First-principles data

A neutral H vacancy (site 3 of 5) in InNH5OF4 [P-1] (24-atom cell) was studied in PBEsol+SOC, where its total spin moment per cell equals 1 μB, its maximum local spin moment equals 0.574 μB and its maximum absolute local orbital moment equals 0.000 μB.
Within PET-OMAD-S (machine-learned potential), Mo8 Ru1 [I4/mmm] is found to have a bulk modulus B of 264 GPa.